Simulation summary

Q: What does a mean-field microkinetic model on RPBE//rev-vdW-DF2 (worse than guessing on published processes) give for Mo thermal ALD process MoF₆/1,3-cyclohexadiene on Mo(110) (doses: 10 Pa for 2 s then 100 Pa for 10 s, with 5 s purges, chd: 1,3-cyclohexadiene) (remark: this model missed its lab check; no growth of Mo, with solid MoF3 favoured; that may be false, as this functional puts deposition too far uphill)?
A: The net GPC (Mo, 100 °C) is 0.00 atoms/nm², the net GPC (Mo, 200 °C) is 0.00 atoms/nm², the net GPC (Mo, 300 °C) is 0.00 atoms/nm² and the net GPC (Mo, 400 °C) is 0.00 atoms/nm².